## HfZrTiSiO₈ in #82
HSE06 hybrid DFT results
remark: doubtful: it includes the strain energy of another functional's geometry
energy of mixing from HfZrTi2O8 and HfZrSi2O8 in the I-4 structure: -4.322 meV/atom